Calculated properties

When an O atom (bonded to 1 In and 3 Zn; 3.21 Å from the defect) at an O vacancy (charge 0; the missing O was bonded to 4 Zn; nearest metals Zn at 1.6 Å, Zn at 1.7 Å, Zn at 1.8 Å, Zn at 1.9 Å and Zn at 2.7 Å) in amorphous In-Ga-Zn-O (In:Ga:Zn = 1:3:6) is calculated with DFT (r2SCAN) (remark: not checked against measurements; a learned potential made the glass; with the core hole its sign may differ), the initial-state ΔBE(O 1s) vs. the O mean in the defect-free film is 0.17 eV and the O 1s binding energy shift in the initial-state approximation, relative to the same atom without the defect is 0.03 eV.